First-principles data

Q: What does ωB97M-V without VV10//ωB97X-D3(BJ) give for gaseous SnMeCl2 (name: dichloro(methyl)tin)?
A: The magnitude of the dipole moment is 3.45 D.

Task: estimate the scalar-relativistic r2SCAN result for the In–Cs pair (neutral atoms, isolated) (lowest-energy state found, μ > 0 for Cs(δ+) polarity).
Answer: μ at 0.35 Å separation 5.43 D, μ at 0.4 Å separation 5.70 D, μ at 0.45 Å separation 1.37 D, μ at 0.5 Å separation 0.85 D, μ at 0.6 Å separation -0.62 D and μ at 0.7 Å separation 1.53 D

Task: estimate the PBE0-D3(BJ) result for gaseous [BeMe2]2.
Answer: magnitude of the dipole moment 1.77 D, ε_HOMO -7.60 eV, theoretical ε_LUMO − ε_HOMO 7.16 eV, zero-point vibrational energy (ZPVE) 385.9 kJ/mol, S° at T = 298 K 406 J/(mol K) and harmonic wavenumber of the most intense infrared absorption 922 cm-1

Q: What does scalar-relativistic r2SCAN give for the Ar–Te pair (neutral atoms, isolated) (lowest-energy state found, μ > 0 for Te(δ+) polarity)?
A: The μ at 0.25 Å separation is 3.39 D, the μ at 0.3 Å separation is 1.85 D, the μ at 0.35 Å separation is 2.58 D, the μ at 0.4 Å separation is -3.71 D, the μ at 0.45 Å separation is -3.74 D and the μ at 0.5 Å separation is -3.42 D.

Task: estimate the PBE0-D3(BJ) result for gaseous Pd(iPr-amd)2 (iPr-amd: N,N'-diisopropylacetamidinato).
Answer: magnitude of the dipole moment 0.00 D, ε_HOMO -5.11 eV, theoretical ε_LUMO − ε_HOMO 4.72 eV, zero-point vibrational energy (ZPVE) 1285.6 kJ/mol, S° at T = 298 K 737 J/(mol K) and harmonic wavenumber of the most intense infrared absorption 1589 cm-1

Task: estimate the scalar-relativistic r2SCAN result for the Si–Bi pair (neutral atoms, isolated) (lowest-energy state found, μ > 0 for Bi(δ+) polarity).
Answer: μ at 2 Å separation 0.23 D and μ at 2.2 Å separation 0.23 D

Q: What does ωB97X-D3(BJ) give for gaseous CH3Si(CH3)2SiH2Cl?
A: The permanent electric dipole moment (μ) is 2.48 D.

Task: estimate the PBE0-D3(BJ) result for gaseous Ga(EtCp).
Answer: magnitude of the dipole moment 0.36 D, ε_HOMO -6.62 eV, theoretical ε_LUMO − ε_HOMO 6.30 eV, zero-point vibrational energy (ZPVE) 366.7 kJ/mol, S° at T = 298 K 377 J/(mol K) and harmonic wavenumber of the most intense infrared absorption 805 cm-1

Q: What does scalar-relativistic r2SCAN give for the As–Nb pair (neutral atoms, isolated) (lowest-energy state found, μ > 0 for Nb(δ+) polarity)?
A: The μ at 1.3 Å separation is -1.39 D, the μ at 1.4 Å separation is -0.52 D, the μ at 1.5 Å separation is 0.22 D, the μ at 1.6 Å separation is 1.44 D, the μ at 1.8 Å separation is 2.67 D and the μ at 2 Å separation is 3.51 D.

Task: estimate the ωB97M-V without VV10//ωB97X-D3(BJ) result for gaseous SnClBr (name: bromochlorotin).
Answer: magnitude of the dipole moment 3.06 D

Task: estimate the PBE0-D3(BJ) result for gaseous CoHI (remark: spin-orbit coupling is treated only roughly).
Answer: magnitude of the dipole moment 1.49 D, ε_HOMO -7.55 eV, theoretical ε_LUMO − ε_HOMO 3.59 eV, zero-point vibrational energy (ZPVE) 14.3 kJ/mol, S° at T = 298 K 288 J/(mol K) and harmonic wavenumber of the most intense infrared absorption 1872 cm-1

Q: What does PBE0-D3(BJ) give for gaseous LaCl2(SH)?
A: The magnitude of the dipole moment is 0.85 D, the ε_HOMO is -7.65 eV, the theoretical ε_LUMO − ε_HOMO is 5.18 eV, the zero-point vibrational energy (ZPVE) is 26.3 kJ/mol, the S° at T = 298 K is 383 J/(mol K) and the harmonic wavenumber of the most intense infrared absorption is 323 cm-1.

Q: What does PBE0-D3(BJ) give for gaseous In(SiMe3)3?
A: The magnitude of the dipole moment is 0.06 D, the ε_HOMO is -5.82 eV, the theoretical ε_LUMO − ε_HOMO is 3.86 eV, the zero-point vibrational energy (ZPVE) is 874.3 kJ/mol, the S° at T = 298 K is 746 J/(mol K) and the harmonic wavenumber of the most intense infrared absorption is 848 cm-1.

Q: What does scalar-relativistic r2SCAN give for an isolated pair of neutral La and Hf atoms (lowest electronic state found, positive if the Hf end is positive)?
A: The μ at 1.5 Å separation is -1.62 D, the μ at 1.6 Å separation is -1.34 D, the μ at 1.8 Å separation is -1.18 D, the μ at 2 Å separation is -2.40 D, the μ at 2.2 Å separation is -4.73 D and the μ at 2.4 Å separation is -4.56 D.

Task: estimate the scalar-relativistic r2SCAN result for an isolated pair of neutral In and Lu atoms (lowest electronic state found, positive if the Lu end is positive).
Answer: μ at 0.9 Å separation 4.19 D, μ at 1 Å separation 4.18 D, μ at 1.1 Å separation 1.51 D, μ at 1.2 Å separation 2.10 D, μ at 1.3 Å separation 2.55 D and μ at 1.4 Å separation 2.77 D

Task: estimate the PBE0-D3(BJ) result for gaseous TaCl4(Me-amd) (Me-amd: N,N'-dimethylacetamidinato).
Answer: magnitude of the dipole moment 6.89 D, ε_HOMO -7.20 eV, theoretical ε_LUMO − ε_HOMO 4.29 eV, zero-point vibrational energy (ZPVE) 359.0 kJ/mol, S° at T = 298 K 557 J/(mol K) and harmonic wavenumber of the most intense infrared absorption 1585 cm-1

Task: estimate the scalar-relativistic r2SCAN result for the O–Ca pair (neutral atoms, isolated) (lowest-energy state found, μ > 0 for Ca(δ+) polarity).
Answer: μ at 0.35 Å separation 1.26 D, μ at 0.4 Å separation -0.51 D, μ at 0.45 Å separation -1.80 D, μ at 0.5 Å separation 0.56 D, μ at 0.6 Å separation -0.20 D and μ at 0.7 Å separation -0.19 D

Task: estimate the scalar-relativistic r2SCAN result for the Cl–Xe pair (neutral atoms, isolated) (lowest-energy state found, μ > 0 for Xe(δ+) polarity).
Answer: μ at 0.25 Å separation 2.83 D, μ at 0.3 Å separation 1.34 D, μ at 0.35 Å separation 1.79 D, μ at 0.4 Å separation -4.25 D, μ at 0.45 Å separation -4.31 D and μ at 0.5 Å separation -3.70 D

Q: What does ωB97M-V without VV10//ωB97X-D3(BJ) give for gaseous Mo(OMe) (name: methoxomolybdenum)?
A: The magnitude of the dipole moment is 1.80 D.

Q: What does ωB97M-V without VV10//ωB97X-D3(BJ) give for gaseous Y(OMe)2 (name: dimethoxoyttrium)?
A: The magnitude of the dipole moment is 0.04 D.

Task: estimate the ωB97X-D3(BJ) result for gaseous Al(HCOO)Cl2.
Answer: permanent electric dipole moment (μ) 3.37 D

Q: What does PBE0-D3(BJ) give for gaseous MoHCp(CO)3?
A: The μ_D is 4.07 D, the ε_HOMO is -6.60 eV, the theoretical HOMO–LUMO separation is 5.54 eV, the zero-point vibrational energy (ZPVE) is 308.8 kJ/mol and the standard-state entropy at 298 K is 457 J/(mol K).

Task: estimate the ωB97X-D3(BJ) result for gaseous Ti(CH3N(CH3)NH)Cl3.
Answer: permanent electric dipole moment (μ) 6.47 D

Task: estimate the PBE0-D3(BJ) result for gaseous TeMeEt.
Answer: magnitude of the dipole moment 1.48 D, ε_HOMO -5.66 eV, theoretical ε_LUMO − ε_HOMO 5.13 eV, zero-point vibrational energy (ZPVE) 267.6 kJ/mol, S° at T = 298 K 352 J/(mol K) and harmonic wavenumber of the most intense infrared absorption 3038 cm-1